First-principles data

| crystal | space group | case | theory | remark | theoretical gap between filled and empty levels [eV] |
|---|---|---|---|---|---|
| AgInTe2 | Pna21 | - | PBEsol | - | 0.160 |
| calcium difluoride | Fm-3m | Nb(Ca), 12.5% Nb-doped | HSE06 | doubtful: the cell's symmetry or starting geometry may have kept it from a lower structure | 1.289 |